DFT results

## HfO₂, tetragonal, S.G. P42/nmc, clamped to the polar phase's (101) plane at -1% biaxial strain, in its own lowest orientation
r²SCAN+rVV10 results
ECN(Hf): 6.6
average bond length of Hf: 2.132 angstrom
ECN(O): 3.3
average bond length of O: 2.132 angstrom